Calculated properties

At the r²SCAN+rVV10//rev-vdW-DF2 level, NiCp adsorbed on Al/Ni-terminated NiAl(110) precovered with 2.4 Ni(Cp) per nm² (in-plane cell area 1.64 nm²) (remark: the same calculation in rev-vdW-DF2 missed its lab check on clean surfaces; the clean surface's cell may differ in width) shows a coverage-induced change in adsorption energy from the clean surface (positive if weaker) of 0.70 eV.
At the optB88-vdW//rev-vdW-DF2 level, Ni(dmap)2 adsorbed on Ni/Si-terminated NiSi(111) precovered with 2.6 Si per nm² (1.54 nm² cell, dmap: 1-dimethylamino-2-propoxide) (remark: the same calculation in rev-vdW-DF2 missed its lab check on clean surfaces; an adsorbed state may be short-lived; it binds differently on the clean surface) shows a coverage-induced change in adsorption energy from the clean surface (positive if weaker) of 0.75 eV.
At the r²SCAN+rVV10//rev-vdW-DF2 level, atomic N adsorbed on Ru(0001) precovered with 1.3 PhEt per nm² (1.59 nm² cell, PhEt: ethylbenzene) (remark: the same calculation in rev-vdW-DF2 missed its lab check on clean surfaces; the clean surface's cell may differ in width) shows a coverage-induced change in adsorption energy from the clean surface (positive if weaker) of -0.01 eV.
According to RPBE//rev-vdW-DF2, MoO$_{2}$Br$_{2}$ on NH-precovered Mo(110) (7.1 NH/nm²) (in-plane cell area 1.12 nm²) (remark: the same calculation in rev-vdW-DF2 missed its lab check on clean surfaces; the layer rearranges into a higher form than its reference, and a lower one may exist; it may split as it lands; the layer has a lower arrangement that the search missed; the search may have missed a lower arrangement of the layer) has a coverage-induced change in adsorption energy from the clean surface (positive if weaker) of 0.73 eV.
At the optB88-vdW//rev-vdW-DF2 level, H adatom on Ir(211) precovered with 5.5 H atoms per nm² (in-plane cell area 1.82 nm²) (remark: the same calculation in rev-vdW-DF2 missed its lab check on clean surfaces; the clean surface's cell may differ in width) shows a coverage-induced change in adsorption energy from the clean surface (positive if weaker) of 0.34 eV.
According to rev-vdW-DF2, H$_{2}$(ads) on Cl-precovered Rh(111) with an Cl areal density of 7.0 × 10^14 cm⁻² (in-plane cell area 1.01 nm²) (remark: this method missed its lab check on clean surfaces; it may split as it lands; it binds differently on the clean surface) has a coverage-induced change in adsorption energy from the clean surface (positive if weaker) of 0.45 eV.
At the r²SCAN+rVV10//rev-vdW-DF2 level, SiH$_{2}$Cl adsorbed on (112)-oriented, Si-terminated tetragonal MoSi$_{2}$ after prior adsorption of 14.5 F atoms/nm² (in-plane cell area 1.24 nm²) (remark: the same calculation in rev-vdW-DF2 missed its lab check on clean surfaces; the surface itself rearranges; the layer rearranges into a higher form than its reference, and a lower one may exist; an adsorbed state may be short-lived; the layer has a lower arrangement that the search missed; may include a further rebuilding of the surface) shows a coverage-induced change in adsorption energy from the clean surface (positive if weaker) of 0.67 eV.
At the optB88-vdW//rev-vdW-DF2 level, CoCl adsorbed on Co/Si-terminated CoSi(100) precovered with 15.4 Si per nm² (1.56 nm² cell) (remark: the same calculation in rev-vdW-DF2 missed its lab check on clean surfaces; the surface itself rearranges; the layer rearranges into a higher form than its reference, and a lower one may exist; an adsorbed state may be short-lived; the layer is metastable; the clean surface's cell may differ in width) shows a coverage-induced change in adsorption energy from the clean surface (positive if weaker) of -0.44 eV.